Relaxed structures from a DFT study of randomly placed Re atoms on Al sites in RuAl (Pm-3m); 2.8 per 100 lattice sites, or 6% of the Al sites

They can include metastable forms, forms that only their symmetry keeps from distorting, and reference structures, such as a clean host or a free molecule. Many lattices were held, and may come from another functional. Learned potentials proposed many of the starting structures, and made any amorphous part.

A periodic cell (100 Al, 6 Re and 106 Ru atoms), relaxed in PBEsol with the lattice free:
212
Lattice="-0.0012 -11.9233 5.9678 2.9832 -5.9618 -11.9363 14.9136 2.9819 2.983" pbc="T T T"
Al 4.467 -7.447 -10.48
Ru 2.965 -8.947 -8.963
Ru 11.937 -5.959 -8.972
Ru 8.948 -5.935 -8.95
Ru 5.942 -8.939 -8.935
Ru 2.985 -5.965 -8.944
Ru 5.97 -5.958 -8.942
Al 4.45 -13.426 -7.486
Al 4.445 -10.461 -7.481
Al 7.464 -10.438 -7.493
Re 4.436 -7.458 -7.549
Al 7.472 -7.459 -7.481
Al 10.45 -7.461 -7.493
Al 13.425 -7.466 -7.465
Al 7.449 -4.455 -7.468
Al 13.455 -4.478 -7.462
Al 16.385 -4.464 -7.472
Al 4.47 -4.438 -7.472
Re 10.485 -4.445 -7.492
Ru 2.979 -14.899 -5.971
Ru 5.962 -14.873 -5.98
Ru 2.987 -11.915 -5.967
Ru 5.961 -11.885 -5.968
Ru 8.948 -11.909 -5.972
Ru 11.924 -11.933 -5.977
Ru 14.907 -8.954 -5.973
Ru 3.002 -8.928 -5.99
Ru 5.969 -8.938 -5.965
Ru 11.913 -8.934 -5.98
Ru 2.993 -5.957 -5.969
Ru 5.963 -6.002 -5.973
Ru 8.939 -5.976 -5.971
Ru 11.913 -5.958 -5.989
Ru 14.913 -5.978 -5.974
Ru 2.96 -3.002 -5.95
Ru 5.965 -3.005 -5.966
Ru 8.965 -3.006 -5.985
Ru 11.947 -2.992 -5.976
Ru 14.913 -2.976 -5.958
Ru 8.927 -8.944 -5.949
Al 4.478 -16.37 -4.483
Al 7.46 -16.358 -4.494
Al 4.461 -13.416 -4.475
Al 7.427 -13.416 -4.482
Al 10.451 -13.4 -4.481
Al 13.444 -13.374 -4.481
Re 7.475 -10.522 -4.462
Al 4.441 -10.427 -4.472
Al 10.477 -10.436 -4.479
Al 13.412 -10.428 -4.48
Al 16.409 -10.426 -4.482
Al 4.45 -7.459 -4.466
Al 10.467 -7.462 -4.477
Al 13.434 -7.473 -4.462
Al 16.39 -7.465 -4.474
Al 4.486 -4.462 -4.471
Al 10.447 -4.469 -4.464
Al 13.425 -4.499 -4.484
Al 16.376 -4.476 -4.482
Al 7.46 -4.435 -4.458
Al 10.463 -1.508 -4.48
Al 13.442 -1.476 -4.463
Al 16.396 -1.482 -4.49
Re 7.467 -7.409 -4.42
Re 1.453 -4.448 -4.429
Ru 2.977 -14.913 -2.98
Ru 5.971 -14.889 -2.989
Ru 8.959 -14.879 -2.988
Ru 11.933 -14.91 -2.989
Ru 14.892 -14.889 -2.983
Ru 17.887 -14.889 -2.965
Ru 2.993 -11.925 -2.977
Ru 5.96 -11.892 -2.979
Ru 8.943 -11.909 -2.985
Ru 11.926 -11.936 -2.982
Ru 14.913 -11.904 -2.987
Ru 8.948 -8.954 -2.984
Ru 14.914 -8.952 -2.979
Ru 2.999 -8.935 -2.978
Ru 5.982 -8.945 -2.999
Ru 11.914 -8.948 -2.971
Ru 5.955 -5.976 -2.989
Ru 8.947 -5.98 -2.989
Ru 11.923 -5.964 -2.997
Ru 14.93 -5.961 -2.981
Ru 2.984 -5.944 -2.992
Ru 2.972 -2.98 -2.979
Ru 5.944 -2.976 -2.972
Ru 8.957 -2.977 -2.992
Ru 11.962 -2.986 -3.002
Ru 14.937 -2.97 -2.969
Al 4.468 -13.424 -1.482
Al 7.444 -13.416 -1.476
Al 10.459 -13.406 -1.475
Al 13.437 -13.398 -1.489
Al 16.38 -13.389 -1.506
Al 10.461 -10.455 -1.46
Al 1.491 -10.439 -1.492
Al 4.451 -10.44 -1.46
Al 13.417 -10.437 -1.492
Al 16.411 -10.427 -1.485
Al 1.494 -7.465 -1.488
Al 4.463 -7.46 -1.453
Al 7.456 -7.459 -1.453
Al 16.397 -7.463 -1.474
Al 10.464 -7.439 -1.475
Al 13.429 -7.448 -1.499
Al 1.482 -4.465 -1.461
Al 7.458 -4.454 -1.49
Al 13.429 -4.485 -1.506
Al 16.409 -4.492 -1.485
Al 4.463 -4.448 -1.462
Al 10.468 -4.444 -1.482
Al 1.487 -1.471 -1.47
Al 4.478 -1.479 -1.459
Al 7.461 -1.511 -1.487
Al 10.46 -1.503 -1.495
Al 13.398 -1.484 -1.495
Al 7.459 -10.436 -1.448
Ru 8.951 -11.951 0.007
Ru 2.972 -11.94 0.006
Ru 5.956 -11.932 0.005
Ru 11.945 -11.94 0.008
Ru 14.91 -11.91 0.011
Ru 2.967 -8.949 0.012
Ru 5.957 -8.944 0.001
Ru 8.964 -8.943 -0.005
Ru 11.939 -8.939 -0.003
Ru 14.907 -8.943 0.002
Ru 2.968 -5.959 -0.01
Ru 5.97 -5.955 -0.017
Ru 11.945 -5.957 -0.005
Ru 14.915 -5.954 0.007
Ru 8.953 -5.948 -0.024
Ru 2.973 -2.981 0.011
Ru 5.968 -2.969 0.009
Ru 8.958 -2.968 -0.002
Ru 11.966 -2.993 0
Ru 14.915 -2.979 0.002
Ru 2.993 0.014 0.022
Ru 5.977 0.022 0.008
Ru 8.951 0.004 0.005
Ru 11.94 0.002 0.003
Ru 14.911 0.001 0.002
Al 1.485 -13.387 1.504
Al 4.467 -13.43 1.481
Al 7.439 -13.416 1.499
Al 1.489 -10.447 1.503
Al 4.464 -10.442 1.488
Al 7.459 -10.439 1.466
Al 10.447 -10.443 1.475
Al 13.405 -10.415 1.485
Al 16.404 -10.426 1.485
Al 13.425 -7.451 1.493
Al 1.484 -7.447 1.493
Al 4.46 -7.432 1.475
Al 7.462 -7.447 1.473
Al 10.453 -7.434 1.463
Al 1.478 -4.483 1.479
Al 4.486 -4.485 1.476
Al 7.458 -4.47 1.486
Al 10.442 -4.476 1.478
Al 13.417 -4.498 1.51
Al 4.459 -1.513 1.488
Al 7.454 -1.503 1.494
Al 10.476 -1.522 1.478
Al 13.414 -1.491 1.504
Al 10.458 1.494 1.486
Al 13.399 1.514 1.518
Ru 2.996 -11.937 2.993
Ru 5.965 -11.915 3
Ru 8.951 -11.923 2.991
Ru 11.93 -11.918 2.98
Ru 14.915 -11.916 2.995
Ru 8.955 -8.953 2.977
Ru 14.906 -8.952 2.982
Ru 2.986 -8.942 2.973
Ru 5.971 -8.95 2.983
Ru 11.913 -8.934 2.977
Ru 2.974 -5.95 2.984
Ru 5.969 -5.979 2.983
Ru 8.962 -5.975 2.963
Ru 11.929 -5.966 2.988
Ru 14.916 -5.974 2.993
Ru 5.957 -2.979 2.994
Ru 8.959 -2.977 2.969
Ru 11.928 -3.003 2.983
Ru 14.907 -2.991 2.967
Ru 11.913 -0.006 2.979
Ru 14.897 0.003 2.983
Re 7.469 -10.439 4.445
Al 7.481 -7.448 4.449
Al 7.478 -4.48 4.443
Al 13.395 -1.513 4.446
Al 1.491 -10.437 4.48
Al 4.454 -10.418 4.485
Al 10.463 -10.436 4.481
Al 13.407 -10.417 4.479
Al 13.418 -7.463 4.477
Al 4.461 -7.442 4.456
Al 10.444 -7.444 4.475
Al 10.424 -4.477 4.474
Al 13.424 -4.478 4.472
Ru 14.905 -8.951 5.978
Ru 5.978 -8.919 5.955
Ru 8.949 -8.945 5.967
Ru 11.918 -8.932 5.969
Ru 11.935 -5.952 5.959
Ru 14.909 -5.971 5.96
Ru 14.898 -2.972 5.952
Al 7.454 -10.419 7.448
Al 13.418 -7.446 7.463

A periodic cell (100 Al, 6 Re and 106 Ru atoms), relaxed in PBEsol with the lattice free:
212
Lattice="-2.984 5.9657 -11.9239 2.9823 -11.9294 -5.9605 -14.9065 -2.9801 -0.0021" pbc="T T T"
Ru -0.001 -5.965 -17.878
Al -13.391 -7.457 -16.393
Al -10.456 -7.46 -16.407
Al -7.455 -7.459 -16.422
Al -4.466 -7.473 -16.389
Al -7.454 -4.458 -16.41
Al -4.48 -4.453 -16.411
Re -1.476 -4.467 -16.4
Ru -11.923 -8.966 -14.913
Ru -8.953 -8.957 -14.91
Ru -14.899 -5.956 -14.921
Ru -8.95 -5.965 -14.911
Ru -5.966 -5.976 -14.888
Ru -2.986 -5.952 -14.899
Ru -0.003 -5.956 -14.9
Ru -11.917 -5.949 -14.914
Ru -14.903 -2.99 -14.903
Ru -11.925 -2.97 -14.905
Ru -8.952 -2.986 -14.917
Ru -5.958 -2.978 -14.919
Ru -2.973 -2.977 -14.927
Re -7.503 -7.452 -13.47
Al -13.399 -10.442 -13.403
Al -10.449 -10.43 -13.406
Al -10.463 -7.462 -13.418
Al -4.466 -7.48 -13.426
Al -1.494 -7.476 -13.44
Al -13.383 -7.442 -13.433
Al -13.393 -4.456 -13.398
Al -10.439 -4.461 -13.415
Al -1.482 -4.451 -13.425
Al -7.46 -4.435 -13.432
Al -4.488 -4.448 -13.436
Al -16.403 -1.504 -13.415
Al -13.418 -1.5 -13.406
Al -10.428 -1.499 -13.406
Al -7.456 -1.497 -13.413
Al -4.493 -1.487 -13.401
Al -1.487 -1.488 -13.41
Al -7.457 1.485 -13.409
Al -4.473 1.49 -13.409
Ru -2.986 -2.997 -11.959
Ru -11.928 -8.956 -11.917
Ru -2.983 -8.956 -11.901
Ru -8.926 -8.949 -11.932
Ru -5.955 -8.949 -11.922
Ru -0.01 -8.946 -11.911
Ru -14.893 -5.972 -11.949
Ru -11.907 -5.965 -11.929
Ru -8.919 -5.975 -11.943
Ru -5.949 -5.984 -11.934
Ru -2.988 -5.982 -11.927
Ru -0.02 -5.964 -11.937
Ru -14.912 -2.986 -11.911
Ru -11.924 -2.976 -11.91
Ru -8.951 -2.993 -11.914
Ru -5.967 -3.004 -11.913
Ru -14.916 -0.007 -11.927
Ru -11.928 0.001 -11.925
Ru -8.945 -0.001 -11.922
Ru -5.959 -0.001 -11.913
Ru -2.983 -0.004 -11.929
Ru -14.925 2.983 -11.943
Ru -11.943 2.988 -11.928
Ru -8.941 2.985 -11.921
Ru -5.963 2.994 -11.93
Ru -2.975 2.996 -11.935
Al -4.447 -4.445 -10.451
Al -13.418 -1.488 -10.452
Al -7.46 -1.497 -10.456
Al -1.509 -1.524 -10.456
Al -13.444 1.481 -10.468
Al -10.441 1.508 -10.477
Al -7.44 1.489 -10.456
Al -4.463 -10.471 -10.408
Al -13.4 -10.42 -10.413
Al -10.453 -10.436 -10.404
Al -7.462 -10.422 -10.397
Al -10.441 -7.454 -10.429
Re -4.506 -7.461 -10.401
Al -13.409 -7.438 -10.44
Al -7.467 -7.448 -10.417
Re -1.406 -7.446 -10.435
Al -13.414 -4.487 -10.445
Al -10.443 -4.486 -10.445
Al -7.458 -4.468 -10.436
Al -1.493 -4.434 -10.446
Al -10.437 -1.483 -10.445
Al -4.462 -1.502 -10.445
Al -16.402 1.494 -10.447
Al -4.45 1.51 -10.445
Al -1.502 1.49 -10.44
Al -4.474 4.445 -10.422
Ru -2.979 -5.962 -8.958
Ru -8.932 -5.943 -8.955
Ru -5.936 -5.943 -8.957
Ru -8.95 0.005 -8.951
Ru -2.976 -0.013 -8.961
Ru -11.947 -11.928 -8.932
Ru -8.951 -11.926 -8.948
Ru -5.972 -11.914 -8.937
Ru -11.943 -8.924 -8.936
Ru -8.933 -8.931 -8.945
Ru -5.935 -8.935 -8.941
Ru -2.976 -8.935 -8.944
Ru -0.021 -8.936 -8.921
Ru -11.924 -5.947 -8.944
Ru -0.027 -5.947 -8.946
Ru -14.901 -2.987 -8.944
Ru -11.927 -2.968 -8.936
Ru -8.953 -2.966 -8.934
Ru -5.975 -2.981 -8.93
Ru -2.994 -3.002 -8.938
Ru -0.001 -2.98 -8.944
Ru -14.9 -0.014 -8.937
Ru -11.935 0.009 -8.945
Ru -5.966 -0.017 -8.947
Ru -8.964 2.973 -8.934
Ru -5.972 2.965 -8.929
Ru -2.959 2.993 -8.933
Al -10.433 -13.42 -7.467
Al 1.51 -10.458 -7.455
Al -13.408 -10.414 -7.454
Al -10.428 -10.414 -7.478
Al -10.433 -7.434 -7.462
Al -13.412 -4.492 -7.451
Al -10.434 -4.481 -7.451
Re -13.43 -1.508 -7.45
Al -10.439 -1.477 -7.451
Al -1.501 -1.503 -7.453
Al -10.451 1.472 -7.464
Al -7.461 1.481 -7.474
Al -4.45 1.476 -7.48
Al -1.502 1.465 -7.467
Al -4.477 -10.467 -7.42
Al -1.483 -10.462 -7.428
Al -7.474 -10.444 -7.437
Al -13.401 -7.426 -7.43
Al -7.457 -7.437 -7.449
Al -4.472 -7.437 -7.42
Al -1.507 -7.431 -7.434
Al -7.478 -4.473 -7.435
Al -4.478 -4.449 -7.427
Al -1.484 -4.433 -7.425
Re -7.442 -1.496 -7.45
Al -4.444 -1.485 -7.449
Ru -11.923 -11.929 -5.957
Ru -8.967 -11.925 -5.969
Ru -11.916 -8.945 -5.964
Ru -8.953 -8.927 -5.971
Ru -5.966 -8.937 -5.981
Ru -2.973 -8.943 -5.988
Ru 0.018 -8.948 -5.972
Ru -8.951 -5.952 -5.952
Ru 0.003 -5.963 -5.975
Ru -5.967 -5.942 -5.967
Ru -2.982 -5.948 -5.975
Ru -14.9 -2.982 -5.964
Ru -11.918 -2.975 -5.96
Ru -8.958 -2.963 -5.958
Ru -5.978 -2.962 -5.955
Ru -14.917 -0.016 -5.963
Ru -11.938 0.005 -5.965
Ru -8.95 0.019 -5.966
Ru -5.967 0.012 -5.975
Ru -2.976 0.009 -5.954
Ru -5.975 -11.932 -5.942
Ru -2.965 -11.939 -5.94
Ru 0.016 -11.931 -5.94
Ru -11.917 -5.949 -5.95
Ru -2.997 -2.975 -5.942
Ru -0.002 -2.961 -5.943
Al -10.42 -10.419 -4.477
Al -7.475 -10.412 -4.501
Al -13.415 -7.458 -4.476
Al -10.434 -7.457 -4.469
Al -4.47 -7.455 -4.477
Al -7.45 -7.448 -4.482
Al -1.498 -7.446 -4.485
Al 1.495 -7.428 -4.479
Al -13.409 -4.481 -4.458
Al -7.462 -4.479 -4.46
Al -4.463 -4.489 -4.454
Al -1.49 -4.48 -4.471
Al -10.437 -1.475 -4.454
Al -4.471 -1.481 -4.455
Al -1.496 1.482 -4.454
Al -10.429 -4.498 -4.434
Al -13.422 -1.488 -4.448
Al -7.461 -1.476 -4.444
Al -1.513 -1.5 -4.445
Al -4.453 1.47 -4.446
Ru -11.923 -5.985 -2.976
Ru -8.937 -5.976 -2.966
Ru -5.965 -5.972 -2.977
Ru -2.979 -5.969 -2.977
Ru -0.005 -5.978 -2.979
Ru -14.903 -2.992 -2.984
Ru -11.921 -2.984 -2.992
Ru -8.946 -2.982 -2.982
Ru -5.967 -2.988 -2.993
Ru -2.985 -2.992 -2.974
Ru 0.001 -2.997 -2.982
Ru -5.96 0.018 -2.974
Ru -2.978 0.001 -2.956
Al -13.4 -4.489 -1.516
Al -10.438 -4.479 -1.493
Al -7.452 -4.467 -1.488
Al -10.444 -1.482 -1.495
Al -7.456 -1.484 -1.491
Al -4.489 -1.504 -1.503
Al -1.486 -1.502 -1.497

A periodic cell (100 Al, 6 Re and 106 Ru atoms), relaxed in PBEsol with the lattice free:
212
Lattice="0.0015 -5.9589 11.9171 -8.9496 8.9491 5.9628 -11.9342 -8.9477 -2.9855" pbc="T T T"
Al -10.455 -7.463 -1.483
Al -13.419 -7.446 -1.491
Ru -11.94 -8.942 0.014
Ru -14.921 -5.956 -0.004
Ru -11.929 -5.97 0.008
Ru -8.943 -5.962 -0.011
Ru -8.947 -2.984 -0.006
Ru -5.957 -2.98 -0.008
Al -10.442 -7.461 1.493
Al -13.435 -7.441 1.486
Al -16.413 -4.46 1.482
Al -13.433 -4.47 1.486
Al -10.452 -4.472 1.5
Al -7.456 -4.474 1.514
Al -4.455 -4.48 1.496
Al -13.42 -1.496 1.485
Al -10.466 -1.462 1.504
Al -7.462 -1.475 1.499
Al -4.445 -1.468 1.512
Al -1.486 -1.489 1.503
Al -4.468 1.498 1.493
Ru -5.958 -2.97 2.948
Ru -11.953 -8.956 2.988
Ru -8.964 -8.953 2.979
Ru -14.937 -5.968 2.978
Ru -11.94 -5.97 2.979
Ru -8.952 -5.966 2.963
Ru -5.961 -5.976 2.957
Ru -17.916 -2.96 2.977
Ru -14.922 -2.963 2.971
Ru -11.945 -2.979 2.979
Ru -8.948 -2.967 2.962
Ru -2.974 -2.983 2.985
Ru -20.879 -0.006 2.991
Ru -17.899 0.007 2.978
Ru -14.922 0.018 2.967
Ru -11.954 0.008 2.997
Ru -8.95 0.012 2.994
Ru -5.965 0.01 2.975
Ru -2.981 0.014 3
Ru -8.956 2.991 2.975
Ru -5.975 2.997 2.974
Re -13.447 -10.482 4.42
Al -10.44 -10.442 4.432
Al -7.467 -7.463 4.434
Al -13.432 -7.435 4.45
Al -10.44 -7.445 4.449
Al -13.446 -4.477 4.439
Al -10.44 -4.452 4.417
Al -7.442 -4.479 4.423
Al -4.48 -4.477 4.413
Al -16.423 -4.447 4.445
Al -10.442 -1.492 4.442
Al -1.495 -1.488 4.447
Al -19.414 -1.504 4.495
Al -16.403 -1.498 4.482
Al -13.422 -1.509 4.481
Al -7.444 -1.496 4.452
Al -4.487 -1.489 4.456
Al -16.405 1.474 4.485
Al -13.426 1.503 4.463
Al -10.447 1.502 4.461
Al -7.448 1.515 4.451
Al -4.493 1.516 4.455
Al -13.378 4.479 4.49
Al -10.447 4.472 4.474
Al -7.469 4.486 4.469
Ru -11.934 -11.908 5.938
Ru -14.908 -8.95 5.948
Ru -11.946 -8.939 5.949
Ru -8.948 -5.948 5.949
Ru -5.965 -3.004 5.937
Ru -14.898 0.006 5.948
Ru -5.971 0.005 5.944
Ru -8.969 -8.933 5.97
Ru -14.92 -5.978 5.964
Ru -11.934 -5.956 5.955
Ru -5.969 -5.963 5.953
Ru -17.899 -2.978 5.958
Ru -14.911 -3 5.954
Ru -11.92 -2.99 5.96
Ru -8.947 -2.985 5.951
Ru -2.988 -2.982 5.953
Ru -17.9 0.004 5.95
Ru -11.918 -0.014 5.965
Ru -8.943 -0.006 5.958
Ru -2.992 -0.006 5.972
Ru -14.909 2.991 5.952
Ru -11.936 2.967 5.966
Ru -8.945 2.977 5.956
Ru -5.972 2.999 5.954
Ru -11.929 5.972 5.976
Ru -8.959 5.961 5.967
Al -10.448 -10.434 7.447
Al -10.438 -7.426 7.442
Re -7.441 -7.408 7.407
Al -4.437 -7.439 7.435
Al -10.433 -4.476 7.444
Al -7.448 -4.454 7.448
Al -4.48 -4.47 7.449
Al -19.387 -1.489 7.438
Al -13.444 -1.499 7.448
Re -10.416 -1.484 7.441
Al -7.424 -1.498 7.445
Al -4.52 -1.507 7.435
Al -10.427 1.507 7.445
Al -7.438 1.496 7.447
Al -4.493 1.492 7.44
Al -13.411 -10.448 7.459
Al -16.44 -7.445 7.46
Re -13.446 -7.415 7.467
Al -16.411 -4.459 7.452
Al -13.432 -4.454 7.45
Al -1.493 -4.501 7.452
Al -16.402 -1.489 7.451
Al -16.403 1.469 7.455
Al -13.415 1.469 7.464
Al -10.439 4.466 7.456
Al -7.461 4.474 7.455
Ru -11.91 -11.921 8.931
Ru -8.933 -11.917 8.94
Ru -14.907 -8.938 8.913
Ru -11.914 -8.926 8.913
Ru -8.943 -8.946 8.945
Ru -5.976 -8.949 8.94
Ru -8.947 -5.96 8.933
Ru -5.967 -5.984 8.932
Ru -11.93 -5.948 8.932
Ru -2.993 -5.939 8.946
Ru -17.915 -2.982 8.936
Ru -11.912 -2.985 8.926
Ru -8.945 -2.988 8.938
Ru -2.979 -2.964 8.931
Ru -11.91 -0.011 8.928
Ru -8.939 -0.007 8.934
Ru -5.957 0.003 8.943
Ru -11.925 2.964 8.934
Ru -8.937 2.966 8.936
Ru -5.945 2.987 8.931
Ru -17.885 -5.957 8.96
Ru -14.914 -5.968 8.951
Ru -14.911 -2.992 8.955
Ru -5.962 -3.006 8.951
Ru -14.904 -0.006 8.953
Ru -8.95 5.953 8.958
Al -13.413 -10.436 10.433
Al -16.416 -7.465 10.426
Al -13.398 -7.472 10.43
Al -10.444 -7.438 10.438
Al -7.462 -7.43 10.441
Al -4.452 -7.443 10.436
Al -19.396 -4.474 10.419
Al -13.43 -4.466 10.443
Al -1.485 -4.473 10.44
Al -16.43 -4.436 10.427
Al -16.414 -1.488 10.414
Al -13.407 -1.493 10.407
Al -10.435 -1.492 10.447
Al -7.441 -1.493 10.434
Al -4.487 -1.496 10.433
Al -13.429 1.502 10.429
Al -10.438 1.504 10.438
Al -7.433 1.51 10.448
Al -7.431 4.45 10.417
Al -10.441 4.455 10.413
Al -10.466 -10.444 10.453
Re -7.447 -10.427 10.498
Al -10.437 -4.45 10.47
Al -7.441 -4.481 10.46
Al -4.469 -4.47 10.47
Ru -14.915 -8.932 11.896
Ru -11.919 -8.94 11.915
Ru -17.905 -5.962 11.919
Ru -14.926 -5.956 11.906
Ru -11.944 -5.959 11.906
Ru -8.953 -5.968 11.92
Ru -5.955 -5.978 11.923
Ru -2.97 -5.955 11.929
Ru -17.916 -2.978 11.942
Ru -14.929 -2.972 11.943
Ru -11.943 -2.969 11.912
Ru -8.942 -2.973 11.921
Ru -5.968 -2.975 11.933
Ru -2.974 -2.962 11.917
Ru -14.925 0.008 11.936
Ru -11.939 0.01 11.899
Ru -8.95 0.007 11.901
Ru -5.956 -0.003 11.925
Ru -11.948 3.01 11.909
Ru -8.948 2.999 11.913
Ru -8.958 5.961 11.912
Al -16.409 -7.478 13.401
Al -19.415 -4.488 13.415
Re -16.409 -4.519 13.379
Al -13.398 -4.47 13.393
Al -10.446 -4.465 13.406
Al -7.462 -4.471 13.403
Al -16.423 -1.478 13.398
Al -13.406 -1.476 13.403
Al -10.45 -1.477 13.402
Al -7.467 -1.474 13.404
Al -4.48 -1.49 13.423
Al -10.446 1.502 13.4
Al -7.482 1.483 13.388
Ru -14.929 -2.959 14.898
Ru -11.947 -2.973 14.894
Ru -11.945 0.014 14.899
Ru -8.963 0.008 14.898
Ru -5.979 0.019 14.9
Ru -8.942 2.992 14.898
Al -10.443 1.507 16.388
Al -7.48 1.492 16.392
